{"formula": "H⁺ release from aqueous [ZnCl(H2O)5]⁺ yielding dissolved [ZnCl(OH)(H2O)2] plus 2 H2O", "xc": "PBE0-D3(BJ)/SMD//B3LYP-D4 with no outer waters and a literature proton hydration energy", "remark": "the same calculation in ωB97M-V/SMD missed its lab check; the method's mean absolute error on like measurements is 4.1 log units", "acidity constant pK_a at 25 °C": 6.4}
{"formula": "dissociation of [FeCl2(H2O)4] into [FeCl2(OH)(H2O)]⁻, H⁺ and 2 H2O in water", "xc": "LC-ωPBE-D3(BJ)/SMD//B3LYP-D4 with no outer waters and a literature proton hydration energy", "remark": "the same calculation in ωB97M-V/SMD missed its lab check; the method's mean absolute error on like measurements is 4.1 log units", "acidity constant pK_a at 25 °C": 6.8}
{"formula": "reaction [GaCl3(H2O)](aq) ⇌ [GaCl3(OH)]⁻(aq) + H⁺(aq)", "xc": "ωB97M-V/SMD//B3LYP-D4 with no outer waters and a literature proton hydration energy", "remark": "this method missed its lab check; the method's mean absolute error on like measurements is 4.1 log units", "acidity constant pK_a at 25 °C": -3.9, "standard-state reaction Gibbs free energy (25 °C) [kJ mol⁻¹]": -22.5}
{"formula": "BF(OH)2(aq) + H2O = BF(OH)3⁻ + H⁺", "xc": "ωB97M-V/SMD//B3LYP-D4 with no outer waters and a literature proton hydration energy", "remark": "this method missed its lab check; the method's mean absolute error on like measurements is 4.1 log units", "acidity constant pK_a at 25 °C": 4.8, "standard-state reaction Gibbs free energy (25 °C) [kJ mol⁻¹]": 27.2}
{"formula": "reaction [Al(C6H5O7)(H2O)3](aq) ⇌ [Al(C6H5O7)(OH)(H2O)2]⁻(aq) + H⁺(aq)", "case": "ligand, in any protonation state: citrate", "xc": "DLPNO-CCSD(T)/CBS//B3LYP-D4 plus ωB97M-V/SMD solvation with no outer waters and a literature proton hydration energy", "remark": "the same calculation in ωB97M-V/SMD missed its lab check; the method's mean absolute error on like measurements is 4.4 log units", "acidity constant pK_a at 25 °C": 5.3}
{"formula": "aqueous equilibrium C4H15N3²⁺ ⇌ C4H14N3⁺ + H⁺", "case": "ligand, in any protonation state: diethylenetriamine", "xc": "LC-ωPBE-D3(BJ)/SMD//B3LYP-D4 with no outer waters and a literature proton hydration energy", "remark": "the same calculation in ωB97M-V/SMD missed its lab check; the method's mean absolute error on like measurements is 3.8 log units", "acidity constant pK_a at 25 °C": 9.0}
{"formula": "the aqueous equilibrium [WO(C2O4)(OH)2(H2O)] ⇌ [WO2(C2O4)(OH)(H2O)]⁻ + H⁺", "case": "ligand, in any protonation state: oxalate", "xc": "DLPNO-CCSD(T)/CBS//B3LYP-D4 plus ωB97M-V/SMD solvation with no outer waters and a literature proton hydration energy", "remark": "the same calculation in ωB97M-V/SMD missed its lab check; the method's mean absolute error on like measurements is 4.4 log units", "acidity constant pK_a at 25 °C": -5.9}
{"formula": "dissociation of [CuF2(H2O)4] into [CuF2(OH)(H2O)]⁻, H⁺ and 2 H2O in water", "xc": "LC-ωPBE-D3(BJ)/SMD//B3LYP-D4 with no outer waters and a literature proton hydration energy", "remark": "the same calculation in ωB97M-V/SMD missed its lab check; the method's mean absolute error on like measurements is 4.1 log units", "acidity constant pK_a at 25 °C": 8.4}
{"formula": "the aqueous equilibrium [Hf(HPO4)(OH)2(H2O)3] ⇌ [Hf(HPO4)(OH)3(H2O)2]⁻ + H⁺", "case": "ligand, in any protonation state: phosphate", "xc": "ωB97M-V/SMD//B3LYP-D4 with no outer waters and a literature proton hydration energy", "remark": "this method missed its lab check; the method's mean absolute error on like measurements is 4.1 log units", "acidity constant pK_a at 25 °C": 1.7, "standard-state reaction Gibbs free energy (25 °C) [kJ mol⁻¹]": 9.9}
{"formula": "dissociation of [MoO2(C2H3O2)(OH)(H2O)2] into [MoO3(C2H3O2)]⁻, H⁺ and 2 H2O in water", "case": "ligand, in any protonation state: acetate", "xc": "ωB97M-V/SMD//B3LYP-D4 with no outer waters and a literature proton hydration energy", "remark": "this method missed its lab check; the method's mean absolute error on like measurements is 4.1 log units", "acidity constant pK_a at 25 °C": -2.7, "standard-state reaction Gibbs free energy (25 °C) [kJ mol⁻¹]": -15.2}
{"formula": "acid ionization of [In(C3H4N2)(H2O)5]³⁺ in water to H⁺ and the conjugate base [In(C3H4N2)(OH)(H2O)4]²⁺", "case": "ligand, in any protonation state: imidazole", "xc": "ωB97M-V/SMD//B3LYP-D4 with 12 explicit outer waters", "remark": "this method missed its lab check; the method's mean absolute error on like measurements is 1.6 log units", "acidity constant pK_a at 25 °C": 5.4, "standard-state reaction Gibbs free energy (25 °C) [kJ mol⁻¹]": 30.6}
{"formula": "[Ru(C3H4N2)(H2O)5]²⁺(aq) ⇌ [Ru(C3H4N2)(OH)(H2O)4]⁺(aq) + H⁺(aq)", "case": "ligand, in any protonation state: imidazole", "xc": "LC-ωPBE-D3(BJ)/SMD//B3LYP-D4 with no outer waters and a literature proton hydration energy", "remark": "the same calculation in ωB97M-V/SMD missed its lab check; the method's mean absolute error on like measurements is 4.1 log units", "acidity constant pK_a at 25 °C": 12.1}
{"formula": "H⁺ release from aqueous [Cu(C3H4N2)(H2O)3]⁺ yielding dissolved [Cu(C3H4N2)(OH)] plus 2 H2O", "case": "ligand, in any protonation state: pyrazole", "xc": "ωB97M-V/SMD//B3LYP-D4 with 12 explicit outer waters plus a DLPNO-CCSD(T) correction found without them", "remark": "the same calculation in ωB97M-V/SMD missed its lab check; the method's mean absolute error on like measurements is 1.9 log units", "acidity constant pK_a at 25 °C": 6.8}
{"formula": "reaction [PtCl2(H2O)2](aq) ⇌ [PtCl2(OH)(H2O)]⁻(aq) + H⁺(aq)", "xc": "ωB97M-V/C-PCM//B3LYP-D4 with no outer waters and a literature proton hydration energy", "remark": "the same calculation in ωB97M-V/SMD missed its lab check", "acidity constant pK_a at 25 °C": 2.6}
{"formula": "acid dissociation [NbO(OH)2(H2O)3]⁺ ⇌ [NbO(OH)3(H2O)2] + H⁺ in water", "xc": "DLPNO-CCSD(T)/CBS//B3LYP-D4 plus ωB97M-V/SMD solvation with no outer waters and a literature proton hydration energy", "remark": "the same calculation in ωB97M-V/SMD missed its lab check; the method's mean absolute error on like measurements is 4.4 log units", "acidity constant pK_a at 25 °C": 0.8}
{"formula": "aqueous equilibrium [Ce(HO2)(H2O)7]³⁺ ⇌ [Ce(O2)(H2O)6]²⁺ + H2O + H⁺", "case": "ligand, in any protonation state: peroxide", "xc": "PBE0-D3(BJ)/SMD//B3LYP-D4 with 12 explicit outer waters", "remark": "the same calculation in ωB97M-V/SMD missed its lab check; the method's mean absolute error on like measurements is 2.2 log units", "acidity constant pK_a at 25 °C": -1.9}